DFT results

Within rev-vdW-DF2, F adatom on the Ru(0001) surface with an initial F areal density of 9.8 nm⁻² (slab area 1.02 × 10⁻¹⁴ cm² per cell) is found to have a minimum adsorbate–surface F–Ru distance of 1.91 Å.